Calculated properties

## SmVO3 [Pnma]
PBEsol+DMFT at 600 K, paramagnetic results
remark: 4f moments left out; 4f levels left out
largest instantaneous local magnetic moment along one axis from DMFT: 2.13 μ_B
maximum persistent local magnetic moment along one axis in the paramagnetic state (DMFT): 1.91 μ_B
paramagnetic DFT+DMFT gap: 0.83 eV

## CaMnGeO4 [Pnma]
PBEsol+DMFT at 600 K, paramagnetic results
largest instantaneous local magnetic moment along one axis from DMFT: 4.88 μ_B
maximum persistent local magnetic moment along one axis in the paramagnetic state (DMFT): 4.87 μ_B
paramagnetic DFT+DMFT gap: 3.67 eV

## gamma-Ni2SiO4
PBEsol+DMFT at 600 K, paramagnetic results
largest instantaneous local magnetic moment along one axis from DMFT: 1.91 μ_B
maximum persistent local magnetic moment along one axis in the paramagnetic state (DMFT): 1.88 μ_B
paramagnetic DFT+DMFT gap: 5.55 eV

## VCu2O5 [Pnnm, #58]
r2SCAN+DMFT at 600 K, paramagnetic results
largest instantaneous local magnetic moment along one axis from DMFT: 0.92 μ_B

## perovskite VScO3
r2SCAN+DMFT at 600 K, paramagnetic results
largest instantaneous local magnetic moment along one axis from DMFT: 2.12 μ_B
maximum persistent local magnetic moment along one axis in the paramagnetic state (DMFT): 1.91 μ_B

## Ni4CaO8 [R-3m, #166]
PBEsol+DMFT at 600 K, paramagnetic results
largest instantaneous local magnetic moment along one axis from DMFT: 1.84 μ_B
maximum persistent local magnetic moment along one axis in the paramagnetic state (DMFT): 1.78 μ_B
Eg (DMFT, paramagnetic): 0.8 eV

## Mn4SmNdSr2O12 [Cm, #8]
PBEsol+DMFT at 600 K, paramagnetic results
remark: 4f moments left out; 4f levels left out
largest instantaneous local magnetic moment along one axis from DMFT: 3.57 μ_B
maximum persistent local magnetic moment along one axis in the paramagnetic state (DMFT): 3.40 μ_B
Eg (DMFT, paramagnetic): 0.0 eV

## CrTmF6 [Fm-3m, #225]
PBEsol+DMFT at 600 K, paramagnetic results
remark: 4f moments left out; 4f levels left out
largest instantaneous local magnetic moment along one axis from DMFT: 3.02 μ_B
maximum persistent local magnetic moment along one axis in the paramagnetic state (DMFT): 2.93 μ_B
paramagnetic DFT+DMFT gap: 3.5 eV